DFT results

When RuPdNiSi₆ (P3m1) is calculated with DFT (PBEsol) (remark: doubtful: it includes the strain energy of another functional's geometry), the E_form is -0.36 eV per atom. When a sheet of WSe2 is calculated with r2SCAN meta-GGA, the work function φ is 5.20 eV. We ran optB88-vdW on Pt4SiGe3 (Pm) and found that its electronic DOS in a window of about ±0.2 eV centered on the Fermi energy is 0.270 states/eV per atom. We ran r2SCAN meta-GGA on Li3Ag3Sn2 (Pmm2) (+2% biaxial strain in the (001) plane) and found that its electronic DOS in a window of about ±0.2 eV centered on the Fermi energy is 0.256 states/eV per atom, its elastic strain energy is 3.870 meV per atom and its average in-plane stress (tensile positive) is 1.657 GPa.